- wz-GaN with a cation-site Lu concentration of 50%, zero pressure, one Ga24Lu24N48 SQS: r²SCAN+rVV10 (remark: not checked against measurements) unit-cell dimension a 3.471 Å, lattice parameter c 5.215 Å
- SrTiO3 (perovskite, 8 f.u. cell, 7 Hf in place of Ti), one stress-free SQS supercell, P-1 symmetry, apc ≤ bpc ≤ cpc: DFT-PBEsol (remark: not checked against measurements) length of lattice vector a 4.045 Å, length of lattice vector b 4.051 Å, c 4.054 Å, V/Z 66.43 Å3, mean octahedron–anion–octahedron bond angle 157.9 °, largest departure of a unit-cell angle from 90° 0.3 °